First-principles data

Within r²SCAN on an unrelaxed geometry taken from a crystal, gaseous Ti(C12H21Si)2(NH2) (C12H21Si has SMILES Cc1c(C)c([Si](C)(C)C)[c-](C)c1C) (from the crystal with space group P-1, Z = 2 per primitive cell) is found to have a S = 3/2 state energy relative to S = 1/2 of 333 kJ mol⁻¹.